Computed values

Calculations on IrCl3 adsorbed on Ir(111) already carrying 7.8 CO adsorbates per square nanometre (periodic surface cell of 1.03 square nanometres) with rev-vdW-DF2 (remark: this method missed its lab check on clean surfaces; the layer rearranges into a higher form than its reference, and a lower one may exist; it may split as it lands) yield a change in adsorbate binding energy from the clean surface (positive = weakened, negative = strengthened) of 1.26 eV. Calculations on the etch step NF3(g) → 2 F (each on 1 Zr) + F (on 2 Zr) + N (on 1 O), which forms NO, with the surface's Zr-O and Zr-O parted, where the NO is held as a cation (NF3 breaking its N-F bond) on pristine monoclinic ZrO2(-111) (in-plane supercell area: 1.33 nm2) with transition-state theory on r²SCAN+rVV10 (remark: not checked against measurements) yield a lg(r/s⁻¹) per free surface site at 25 °C, starting from the gas at a pressure of 1 Torr of 4.7, a lg(r/s⁻¹) per free surface site at 250 °C, starting from the gas at a pressure of 1 Torr of 3.4, a lg(r/s⁻¹) per free surface site at 600 °C, starting from the gas at a pressure of 1 Torr of 2.9, a log10(k/s⁻¹) from the adsorbed state at 25 °C of 8.5, a log10(k/s⁻¹) from the adsorbed state at 250 °C of 10.1 and a log10(k/s⁻¹) from the adsorbed state at 600 °C of 11.0. With HSE06 (partly with r²SCAN force constants) + T-matrix and Boltzmann transport, we obtain for interstitial N in 4H-SiC in P63mc (4H polytype, charge -1, no free-carrier scattering, 1e20 defects/cm³, averaged over directions) (remark: the same calculation in r2SCAN missed its lab check on dopants that give free carriers; the defect's scattering is probably a little low; from a small supercell, whose images affect the defect strongly) a suppression of the phonon thermal conductivity at 300 K of 62 % and an added lattice thermal resistivity Δ(1/κL) at 300 K of 3.4 m K/kW. With ωB97M(2) with measured sublimation enthalpies, we obtain for the reaction Ni(acac)2(g) + 8 H2O2(g) → Ni(s) + 10 CO2(g) + 15 H2(g) (acac: acetylacetonate) (remark: the same calculation in ωB97M-V missed its lab check) a ΔrH(298 K) of -21.51 eV. With PW6B95-D3(BJ)//ωB97X-D3(BJ), we obtain for the vapor-phase conversion of GaF3 and SiH2I2 into GaF2I and SiH2FI by exchange of ligands (remark: not checked against measurements) a ΔH_rxn at 298 K of -104.4 kJ mol⁻¹. Calculations on a loss peak (mostly the O-H stretch of weakly hydrogen-bonded OH bonded to Si; the higher in wavenumber of 2 such) in the infrared difference spectrum (after less before, reacting groups only, field normal to the surface, 20 cm-1 line width) of the step O-MoOCl3* + H → O-MoOCl2* + HCl (earlier: MoOCl4 binds at O-H and loses Cl as HCl) on α-cristobalite SiO2(101) with 4.9 single silanols per nm² (1.6 nm² cell) with r²SCAN+rVV10 (remark: not checked against measurements; the product may have lower forms) yield an IR intensity loss per cell (equivalent single line of the same peak height) of 66 km/mol. Calculations on the reactant complex of the gas-phase protolysis RhF6 + (CH3)2NNH2 → Rh(CH3N(CH3)NH)F5 + HF (quartet) with r²SCAN-D4//ωB97X-D3(BJ) (remark: not checked against measurements) yield a H_rel (298 K, separated reactants as zero) of -271.0 kJ mol⁻¹. With HSE06 on r²SCAN geometries, we obtain for an O atom (bonded to 2 In and 1 Ga; 3.77 Å from the defect) at an O vacancy (charge 0; the missing O was bonded to 2 In and 2 Ga; nearest metals Ga at 1.6 Å, Ga at 1.7 Å, In at 2.6 Å, In at 2.8 Å and Ga at 3.4 Å) in In-Ga-O in the amorphous phase (In:Ga at. ratio 2:1) (remark: such values missed their lab check; a learned potential made the glass; includes a lasting rearrangement of the glass) a ¹⁷O NMR quadrupolar coupling parameter C_Q of 5.33 MHz.